Ti2MnSeS5 in Cm by rVV10 => electronic density of states near the Fermi level (within about 0.4 eV) 0.302 states/eV per atom, spin polarization ratio near the Fermi energy -14.41 %, highest spin moment of any atom 2.755 μ_B, excess enthalpy over a mechanical mixture of C2/m Ti<sub>2</sub>MnSe<sub>6</sub> and C2/m Ti<sub>2</sub>MnS<sub>6</sub> -8.448 meV atom⁻¹
Mo<sub>3</sub>Se<sub>8</sub>V in Pmm2, No. 25 by BEEF-vdW => electronic density of states near the Fermi level (within about 0.4 eV) 0.360 states/eV per atom
LaAlGe in P63/mmc, Si substituting for Al, 1 in 12 by DFT-PBEsol => electronic density of states near the Fermi level (within about 0.4 eV) 0.425 states/eV per atom
WTi7Si5Ge3 in Pm, neutral Si vacancy (site 2 of 5), 32-atom cell by OFR2 => electronic density of states near the Fermi level (within about 0.4 eV) 0.667 states/eV per atom
Nb<sub>2</sub>Ni in C2/m, No. 12 by DFT-PBEsol => electronic density of states near the Fermi level (within about 0.4 eV) 0.852 states/eV per atom
Nb2AuC in P63/mmc, B substituting for C, 1 in 8 by r²SCAN-L => electronic density of states near the Fermi level (within about 0.4 eV) 0.571 states/eV per atom
ordered HfSe<sub>1.5</sub>Te<sub>0.5</sub> in C2/m, No. 12 by DFT (r2SCAN) => electronic density of states near the Fermi level (within about 0.4 eV) 0.124 states/eV per atom
Rh<sub>3</sub>W in P6<sub>3</sub>/mmc, No. 194, Sc on the W site, 1 in 6 by hybrid DFT (HSE06) => electronic density of states near the Fermi level (within about 0.4 eV) 0.518 states/eV per atom
BiInMg<sub>2</sub> in P4/mmm, No. 123 by DFT (LDA) => electronic density of states near the Fermi level (within about 0.4 eV) 0.399 states/eV per atom
CaMg<sub>2</sub>Pd<sub>9</sub> in P4/mmm, No. 123, Pt on the Pd site (site 3 of 4), 1 in 18 by DFT-PBEsol => electronic density of states near the Fermi level (within about 0.4 eV) 0.821 states/eV per atom
AuSb<sub>2</sub>Sn in I-42d, No. 122, In on the Sn site, 1 in 8 by DFT (r2SCAN) => electronic density of states near the Fermi level (within about 0.4 eV) 0.445 states/eV per atom
CaSbSn<sub>2</sub> in P4/mmm, No. 123, neutral Sb-on-Sn antisite defect, 32-atom cell by hybrid DFT (HSE06) => electronic density of states near the Fermi level (within about 0.4 eV) 0.440 states/eV per atom
C<sub>4</sub>MoNb<sub>2</sub>Ti in I-4m2, No. 119 by DFT (r2SCAN) => electronic density of states near the Fermi level (within about 0.4 eV) 0.410 states/eV per atom
Hf<sub>3</sub>InN<sub>2</sub> in P6<sub>3</sub>/mmc, No. 194 by hybrid DFT (HSE06) => electronic density of states near the Fermi level (within about 0.4 eV) 0.344 states/eV per atom
Nb<sub>5</sub>Se<sub>4</sub> in I4/m, No. 87, Pt on the Nb site (12-fold site), 10% Pt by GFN1-xTB (tight binding) => electronic density of states near the Fermi level (within about 0.4 eV) 1.432 states/eV per atom
BiMg<sub>2</sub>Pd in P4/mmm, No. 123, Ag on the Mg site, 1 in 16 by DFT-PBEsol => electronic density of states near the Fermi level (within about 0.4 eV) 0.348 states/eV per atom